Simulation summary

When LaCe2Ir9 [R3m] is calculated with r²SCAN, the calculated band gap is 0.0 eV. We ran GGA-PBE on Mg₇Ge₇C₂N₁₂ [#148] (distant pair) and found that its net spin moment of the cell is 2 μB and its largest spin moment on one atom is 0.411 μB.